the reaction MoCp(CO)2(NO)* → Mo(CO)2(NO)* + (Cp)* on Mo(110) precovered with 4.6 H per nm², 1.75 nm² cell; harmonic transition-state theory on r2SCAN+rVV10//rev-vdW-DF2 (remark: the same calculation in rev-vdW-DF2 missed its lab check on clean surfaces' barriers; DFT didn't follow the whole path; may be too fast, as any rise to the separated fragments isn't counted); log10 of the rate constant of the forward reaction in s⁻¹ at 200 °C -16.6; log10 of the rate constant of the forward reaction in s⁻¹ at 300 °C -11.3; log10 of the rate constant of the forward reaction in s⁻¹ at 400 °C -7.6; log10 of the reactive sticking coefficient at 300 °C, neglecting site blocking by the layer 0.0
AlHCl* → AlCl* + H* on Al/Rh-terminated RhAl(110); harmonic transition-state theory on optB88-vdW//rev-vdW-DF2 (remark: the same calculation in rev-vdW-DF2 missed its lab check on barriers; a bond is so stretched that an adsorbate may be little more than its pieces); log10 of the rate constant of the forward reaction in s⁻¹ at 200 °C 13.0; log10 of the rate constant of the forward reaction in s⁻¹ at 300 °C 13.0; log10 of the rate constant of the forward reaction in s⁻¹ at 400 °C 13.0